{"formula": "a-WO₃ surface (4.1 OH nm⁻²) representing the native oxide of tungsten", "case": "reaction O-H* + MoCl5 → O-MoCl4* + HCl at a full inhibitor layer of (dimethylamino)trimethylsilane (bound by SiMe3(NMe2) + H* → SiC3H9* + C2H7N; 2.7 per nm²), 1.46 nm² cell", "xc": "optB88-vdW//r²SCAN+rVV10", "remark": "not checked against measurements; a product has no bond to the surface, and might desorb; a surface atom is drawn up, over an unknown barrier; may be too low, as electrons probably enter the slab's coarsely sampled conduction band; one patch of a glass that a learned potential made", "reaction energy (from the separated reactants to the separated products) [eV]": -0.29}
{"formula": "P42/nmc tetragonal Hf₀.₅Zr₀.₅O₂, Sr on 3.12% of cation sites, compensating O vacancies on 1.56% of O sites", "case": "stress-free, one quasi-random Zr16Hf15SrO63 cell", "xc": "r²SCAN+rVV10", "remark": "this method missed its lab check; the tetragonal cell is distorted, and is tetragonal only on average; functionals disagree widely; the atoms moved further after the cell was relaxed, which leaves some stress", "mean static permittivity (at fixed strain)": 37.4, "lowest principal static permittivity (at fixed strain)": 21.5, "middle principal static permittivity (at fixed strain)": 43.8, "highest principal static permittivity (at fixed strain)": 46.9}